DFT results

compound & system & functional & remark & Zr 3d5/2 binding energy (referenced to the vacuum level of the adsorbate-free surface, calibrated to one measured line) [eV] \\
\hline
bare m-ZrO$_2$($\bar{1}$11) surface & surface Zr atom (bonded to 7 O, and to F of the adsorbate; 1.4 Å below the adsorbate-free surface's top heavy atom) beside reacted hexafluorobutadiene (split into C4F4 (on O and Zr) and 2 × F (on Zr)), areal coverage of 0.75 per square nanometer & HSE06 ΔSCF on r2SCAN+rVV10 geometries & its lab check passed, but had no case like this; its calibration, in a metal, may not carry over; other products may be lower; less sure for a transition metal in a compound & 186.61 \\